With QSGW, we obtain for MgHgS2 (R-3m, No. 166) (at 4 GPa) a calculated electronic band gap of 3.08 eV.
With mBJ, we obtain for NaZnAsO4 (I-4, No. 82) (+2% uniaxial deformation along [100], cell otherwise fixed) a calculated electronic band gap of 5.69 eV.
With HSE, we obtain for CaCl2 (P42/mnm) a calculated electronic band gap of 6.79 eV. Measurements on CaCl2 (Pnnm) find a band gap of 10.5 eV (single crystal, XPS and quantum yield).
Calculations on PbNbP2O8 (C2/m, No. 12) (lattice fixed to that of BaNbP2O8) with HSE (remark: doubtful: a missing or small moment may come from starting with too little spin, or none) yield a calculated electronic band gap of 0.00 eV.